Simulation summary

With PW91, we obtain for a nanosheet of ordered Sn$_{0.5}$Ge$_{0.5}$Se$_2$ (remark: doubtful: the gap is so narrow that the bands may be inverted) a hole mass (harmonic mean over directions) of 0.326 m_e.

Calculations on Mg$_5$ZnS$_2$Se$_3$Te (Pm) with r²SCAN yield a hole mass (harmonic mean over directions) of 0.561 m_e and an energy of mixing from Zn6S2Se3Te and Mg6S2Se3Te in the Pm structure of 15.07 meV/atom.

Calculations on In$_4$TeSe$_2$S (Cm) with PBE yield a hole mass (harmonic mean over directions) of 0.205 m_e.

With LDA, we obtain for a nanosheet of WMoS$_3$Se (Pm) (3-layer) a hole mass (harmonic mean over directions) of 0.913 m_e.

With PBE, we obtain for Ga$_4$Al$_4$Si$_3$GeO$_{20}$ (P1) a hole mass (harmonic mean over directions) of 2.644 m_e and an energy of mixing from GaAlGeO5 and GaAlSiO5 in the Pc structure of 1.373 meV/atom.

Calculations on KNaPt4Se3S3 (Cm) with PBE (remark: doubtful) yield a hole mass (harmonic mean over directions) of 1.274 m_e.

With PBE, we obtain for CsK3Ag2Bi2 (Pm) (remark: doubtful) a hole mass (harmonic mean over directions) of 2.104 m_e.

With PBEsol, we obtain for Y$_2$Ga$_2$AlN$_5$ (Cm) a hole mass (harmonic mean over directions) of 0.564 m_e.

With PBE+D3, we obtain for Sb$_3$As$_5$O$_{12}$ (P1) a hole mass (harmonic mean over directions) of 2.857 m_e.

Calculations on Sn$_2$BiSb$_3$Te$_8$ (Pm) with r2SCAN+rVV10 yield a hole mass (harmonic mean over directions) of 0.055 m_e.

With PBEsol, we obtain for ScAlGa2O6 (R3) a hole mass (harmonic mean over directions) of 2.071 m_e, a highest zone-centre vibration of the computed cell of 674.1 cm⁻¹ and an energy of mixing from AlGaO3 and ScGaO3 in the R3c structure of 14.12 meV/atom.

Calculations on a sheet of LiSbO2 (P4mm) (2 layers) with LDA yield a hole mass (harmonic mean over directions) of 0.728 m_e.